FO2Pd (C222_1, orthorhombic), keeping the NiO2F lattice / optB86b-vdW / density of electronic states g(E) within roughly 0.2 eV on either side of the Fermi level 0.388 states/eV per atom